First-principles data

Formula, Symmetry, Case, Functional, Remark, Result, experimental value
B2PSb, R3m, -, PBEsol, -, V/N 14.6 A^3/atom, -
tetragonal SrTa₂Nb₂O₆, P4/mmm, "point defect Va_O⁰ (2-fold site), 33-atom cell, μ_i = μ_i(pure element)", PBEsol, -, defect formation enthalpy ΔH_f 5.38 eV, -
tetragonal NiCu, I4₁/amd, "(001) facet, 12.2 Å slab", HSE06, -, net magnetic moment μ 0.42 μB/atom, -
orthorhombic MgZn₆Ga₂, Immm, "point defect Va_Ga⁰, 27-atom cell, μ_i = μ_i(pure element)", PBEsol, -, defect formation enthalpy ΔH_f 0.15 eV, -
hexagonal RuNi₂Cu, P-6m2, "point defect Va_Ru⁰, 36-atom cell, μ_i = μ_i(pure element)", PBEsol, doubtful, defect formation enthalpy ΔH_f 1.40 eV, -
CrSb3S8, R-3m, "sheet, 1 layer", r2SCAN+rVV10, -, mean nearest-neighbour distance 2.477 angstrom; thickness between the outermost atoms 3.118 angstrom; cell parameter a 7.230 angstrom, -
TlHgAsS3, Cmce, -, HSE06, -, theoretical largest eigenvalue gap in the neighborhood of the Fermi level 2.425 eV; theoretical ε(lowest unoccupied) − ε(highest occupied) 2.425 eV, -
tetragonal BaNiSi, P4/nmm, "(101) facet, 11.1 Å slab", rMS-RPBEl, -, N(E) within ~0.2 eV of E_F 0.710 states/eV per atom, -
theta-aluminum oxide, C2/m, "point defect Cd_Al (4-fold site), 1 out of 16", r2SCAN+rVV10, doubtful: the cell isn't fully relaxed, theoretical largest eigenvalue gap in the neighborhood of the Fermi level 4.851 eV; theoretical ε(lowest unoccupied) − ε(highest occupied) 0.000 eV, "undoped Al2O3 (θ, C2/m): band gap 7.4 eV"
ZrPd2Si2, Cmc21, "(010) surface, 22.4 Å film", r2SCAN, -, mean nearest-neighbour distance 2.447 angstrom; height difference between the highest and lowest nuclei in the film 21.33 angstrom; smallest interatomic separation 2.310 angstrom, -
D022 NbPd₃, I4/mmm, "point defect Ge_Nb, 1 out of 9", r2SCAN, -, N(E) within ~0.4 eV of E_F 0.465 states/eV per atom, -
Zr4InN2, Cmcm, -, TM, -, N(E) within ~0.4 eV of E_F 0.394 states/eV per atom, -
tetragonal SrRu₂Ge₂, I4/mmm, -, SOGGA, -, N(E) within ~0.4 eV of E_F 0.545 states/eV per atom, -
rhombohedral Ti₂InS, R3m, "point defect Va_In⁰, supercell size: 28 atoms", LDA, -, N(E) within ~0.4 eV of E_F 0.862 states/eV per atom, -
AgZn4, C2/m, "neutral Ag vacancy, 30-atom cell", r2SCAN+D4, -, N(E) within ~0.4 eV of E_F 0.266 states/eV per atom, -
monoclinic Pd₇Cu₃, C2/m, -, HISS, -, N(E) within ~0.4 eV of E_F 0.539 states/eV per atom, -